Computed values

Compound; Symmetry; Case; Theory; Remark; Result
ZnO (wurtzite, P6_3mc); -; biaxially strained (-3%) (0001) film, coherent polarization reversal through the layered hexagonal phase; DFT-LDA; "the same calculation in r2SCAN+rVV10 missed its lab check; real films switch at far lower fields"; "intrinsic coercive field for forward switching, from the steepest slope of the energy path 51.5 MV/cm; intrinsic coercive field for backward switching, from the steepest slope of the energy path 51.5 MV/cm"
Ti_Hf near the a-HfO2/a-SiO2 interface; -; d = 0.4 Å from interface 2 into a-HfO2, local coordination 7 × O; hybrid DFT (HSE06); "one site in one model; a metastable level; the glass itself may hold the carrier; not converged with the cell's size; this method missed its lab check"; "(-1/-2) charge transition level above the a-HfO2 VBM 4.68 eV; conduction band minimum of amorphous HfO2 minus the (-1/-2) charge transition level 0.87 eV; (-1/-2) charge transition level above the a-SiO2 VBM 5.15 eV; conduction band minimum of amorphous SiO2 minus the (-1/-2) charge transition level 2.32 eV"
amorphous TiO2 with 4.1 OH per nm²; -; tricarbonyl(1,3-cyclohexadiene)ruthenium adsorbed, 1.46 nm² cell, gas at 10 Pa; transition-state theory on HSE06-D3(BJ)//r2SCAN+rVV10; "not checked against measurements; one patch of a glass that a learned potential made"; common logarithm of the fraction of sites occupied by the intact molecule at equilibrium at 250 °C, disregarding reactions -4.2
reaction of [Ti(OH)4(H2O)2] with CH4N2O in water to give [TiO(CH4N2O)(OH)2(H2O)2] and H2O; -; ligand, in any protonation state: urea; LC-ωPBE-D3(BJ)/SMD//B3LYP-D4 with no outer waters; not checked against measurements, and ωB97M-V/SMD's mean absolute error on binding constants is 8.1 log units; log K value for the reaction at 25 °C 1.6
gas-phase dissociative ionization e⁻ + SnEt4 → SnEt3 + C2H5⁺ + 2 e⁻; -; -; ωB97M-V//ωB97X-D3(BJ); not checked against measurements; thermochemical reaction threshold ΔE(0 K) 10.76 eV
IGZO; No. 160; Ba substitutional on Ga; DFT (r2SCAN); -; "number of unpaired electrons per defect of charge 0 1; number of unpaired electrons per defect of charge -1 0.0"
amorphous In-Ga-Zn oxide (In:Ga:Zn = 3:1:1); -; O atom (bonded to 3 In and 1 Zn at 2.01 to 2.28 Å), defect-free, quenched sample 3; DFT (r2SCAN); "such values missed their lab check; a learned potential made the glass"; "¹⁷O C_Q -2.99 MHz; electric field gradient asymmetry parameter 0.73"
niobium mononitride; No. 187; Co diffusing by the vacancy mechanism, on the Nb sublattice, in a pair with one Nb vacancy; RPBE on r2SCAN geometries; -; magnetic moment of the cobalt atom in the minimum-energy configuration 0.0 μ_B
baddeleyite-type hafnium dioxide; -; C substitutional on Hf, charge state -4, C relaxed off-center, resembling an interstitial–vacancy pair; DFT (r2SCAN); -; "2nd shortest C–Hf distance, counting neighbors of C and of its unrelaxed position 2.20 Å; longitudinal force constant between C and the 2nd nearest of the Hf atoms neighboring it or its starting site 10.3 eV/Å²; C–O distance for the 3rd nearest O atom among the neighbors of C and of its initial site 2.91 Å; k_stretch(C–O) for the 3rd closest O to C among those adjacent to it or to its initial site 1.8 eV/Å²; d(C–O) for the 4th closest O atom among the neighbours of C and of its initial site 3.22 Å; stretching constant k(C–O) for the 4th nearest O among atoms neighboring C or its starting site -0.6 eV/Å²"
gas-phase reaction SiCl(CH3)3 + Si(OSiH3)3 → Si(CH3)3 + SiCl(OSiH3)3; -; "second reactant: a molecular model of an E′ centre, which is a threefold Si with an unpaired electron; surface modeled: silica"; r2SCAN-D4//ωB97X-D3(BJ); not checked against measurements; H(products) − H(reactants) at 298 K -4.1 kJ/mol
ordered Hf0.5Zr0.5O2; No. 7; complex formed by a N substitutional on O and a F substitutional on O, polar orthorhombic phase, Hf and Zr in alternate (001) planes, charge 0, on the O site with 2 Zr at 2.04 to 2.16 Å and 1 Hf at 2.13 Å and the O site with 2 Hf at 2.12 to 2.24 Å and 2 Zr at 2.15 to 2.26 Å, atom: N with 2 Zr at 2.10 to 2.20 Å, 2 Hf at 2.12 to 2.17 Å, 1 F at 2.53 Å and 4 O at 2.60 to 2.72 Å, part of the defect; r2SCAN ΔSCF; such values missed their lab check; "ΔEB(N 1s) relative to N_O (q = -1) 0.25 eV; initial-state contribution to the N 1s core-level shift relative to substitutional N on the O site in charge state -1 0.24 eV; final-state component of the N 1s CLS (vs. N_O with q = -1) 0.01 eV"
bare ruthenium(0001) versus amorphous SiO2, OH coverage 4.1 nm⁻²; -; "initial uptake of pentakis(dimethylamido)tantalum after the inhibitor bis(dimethylamino)dimethylsilane (100 Pa; a layer with a one-molecule gap in each cell wherever it stays), precursor pressure of 10 Pa"; transition-state theory on r2SCAN+rVV10 (no better than guessing on published processes); "this method missed its lab check on sticking probabilities; first steps on ideal surfaces, not a film's selectivity; one patch of a glass that a learned potential made; the slab has a lower form; this approach missed its lab check on selectivity; uptake on Ru(0001) may be too high; uptake on SiO2 may be too high"; "log10 of the ratio of the uptake rate on Ru(0001) to that on SiO2 at 150 °C 1.2; log10 of the ratio of the uptake rate on Ru(0001) to that on SiO2 at 250 °C 0.4; log10 of the ratio of the uptake rate on Ru(0001) to that on SiO2 at 350 °C -0.4"
sinoite (disilicon dinitride oxide); -; Ge substitutional on Si, charge -1, spin 1/2, about C1 symmetry, nucleus: Ge with 1 O at 1.89 Å and 3 N at 1.89 to 1.95 Å, part of the defect and with the most spin; PBEsol on HSE06 geometries; this charge is never the stable one; "e²qQ/h of ⁷³Ge 20.7 MHz; spin-up minus spin-down electron count in the atom's Voronoi cell 0.394 electrons"
ScRh3B; No. 221; at the r2SCAN equilibrium geometry; r2SCAN with spin–orbit coupling + Boltzmann transport with a constant mean free path; the same calculation in r2SCAN missed its lab check; ordinary low-field Hall coefficient RH at 295 K (negative for electrons) 1.20 ×10⁻¹⁰ m³/C
Mo(CH3C(CH2)(CH3)N)((CH3)3CN)* → Mo((CH3)3CN)* + CH3C(CH2)(CH3)N* on the Mo(110) surface; -; -; harmonic transition-state theory on rev-vdW-DF2; "this method missed its lab check on barriers; a bond is so stretched that an adsorbate may be little more than its pieces; a ligand is bound by another atom than usual; the saddle has no imaginary mode on a rigid slab; the barrier may be too low, as DFT didn't follow the whole path"; log10 of the backward rate constant in site⁻¹ s⁻¹ at 300 °C and unit coverages 6.1
C substituting for one Ti atom 4.6 Å beneath the Si/Ti-terminated (131) surface of C54 TiSi2; -; carbon atom shifts off its nominal site on relaxing, crystal axes a < b < c; RPBE on rescaled rev-vdW-DF2 geometries; the same calculation in rev-vdW-DF2 missed its lab check on pure metals; ΔE_sub for C replacing Ti, with μ(C) = E(CH4, gas) − 2 E(H2, gas) and μ(Ti) = E(solid Ti) per atom 6.48 eV
elemental silicon; -; complex formed by a substitutional Se dopant and a substitutional In dopant, charge +1, atom: Se with 3 Si at 2.45 Å and 1 In at 2.77 Å, part of the defect; HSE06 ΔSCF on r2SCAN geometries; "such values missed their lab check, which had only other elements; one k-point can split like atoms by about 0.3 eV; less sure, as charge may have moved towards the hole"; ΔEB(Se 3d) relative to Se_Si (q = 0) 0.81 eV
interstitial oxygen near the interface between amorphous HfO2 and the underlying amorphous In3GaZn2O8; -; 5.9 Å deep in the a-HfO2 layer measured from interface 1, with bonds to 2 Hf and 1 O when charged +2, and to 3 Hf when charged -2; hybrid DFT (HSE06); "one site in one model; the defect moves or rebonds away from this site"; "total spin magnetic moment (q = +2) 0.00 μ_B; nearest-neighbor distance of the O atom, to O, charge state +2 1.457 Å; Q(O) from IAO analysis, charge state +2 -0.42 e"
gas-phase reaction BiCl2(OtBu) → BiCl2 + OtBu; -; -; CCSD(T)//PBE0-D3(BJ); not checked against measurements; bond dissociation enthalpy at 298 K 264.3 kJ/mol
Sr-substituted polar orthorhombic ZrO2 with Sr on 3.12% of cation sites and 1.56% of the O sites vacant to compensate it; -; (111) thin film, in-plane biaxial strain +1%, one Zr31SrO63 quasirandom supercell, homogeneous ferroelectric switching along the polar/spacer layer-exchange path; r2SCAN+rVV10; "this method missed its lab check; real films switch at far lower fields"; "intrinsic coercive field for forward switching, from the steepest slope of the energy path 8.0 MV/cm; intrinsic coercive field for backward switching, from the steepest slope of the energy path 7.5 MV/cm"
elementary step NH2* → NH* + H* on NH-precovered Ru(0001) (5.9 NH/nm²); -; 1.02 nm² of surface per periodic cell; RPBE//rev-vdW-DF2; counts from the reactant's rearranged layer; "reverse activation barrier from the separately adsorbed products 1.37 eV; ETS(covered) − ETS(clean), both relative to the gas phase 0.45 eV"
Mg-Hf co-doped wurtzite AlN with 16.7% Mg and 16.7% Hf on the cation sites; -; stress-free, single Al32Mg8Hf8N48 special quasirandom structure, collective polarization reversal through the hexagonal-BN-like intermediate; HSE06 on r2SCAN+rVV10 geometries; -; calculated energy band gap (at the transition state) 2.3 eV
gaseous Al(OAc); -; name: (acetato)aluminium; CCSD(T)//ωB97X-D3(BJ); not checked against measurements; "vertical ionization energy 8.30 eV; IE_ad 7.95 eV"
gas-phase silyl-transfer TS leading from the reactants MoO2F2 and SiH2Cl2 to the products MoO2(SiHCl2)F and HF; -; singlet-state reaction; ωB97X-D3(BJ); -; "magnitude of the imaginary wavenumber 1038 1/cm; length of the additional Mo-H bond between the two reactants 1.94 Å; Mayer bond index of the additional Mo–H bond joining the two reactants 0.21; Hirshfeld fragment charge (first reactant) -0.09 e"